Calculated properties

crystal, method, root-mean-square displacement of oxygen atoms along a at 298 K [Å], b-axis RMS displacement of O at 298 K [Å], √⟨u_c²⟩ of O at 298 K [Å]
sarcopside-type nickel phosphate, r²SCAN+U, 0.081, 0.073, 0.079